First-principles data

[r²SCAN+rVV10] K2SrNpS4 (space group P2/m): heat of formation = -1.9 eV/atom
[r2SCAN] YPt2Sn (space group P21/m): bare conduction-electron plasma energy Ep = 4.43 eV, minimum principal-axis bare plasma energy ħω_p,min = 3.19 eV, energy of the lowest plasmon mode = 13.27 eV, plasmonic figure of merit −ε′/ε″ at 633 nm = 0.12, solar absorptance at zero transmittance = 39 %, light transmittance τv of a 10 nm layer = 26 %
[r2SCAN] tetragonal MgIr3Ga2 (space group P4/mmm, No. 123): average interband ε₂ between 800 and 2500 nm = 16
[r²SCAN+rVV10] triclinic C23H24Cl2CoN5O2P (space group P1, No. 1): Cl 3p electron count per atom (filled states) = 5.7, barycentre of the filled part of the Cl 3p band referenced to the valence band edge Ev = -2.19 eV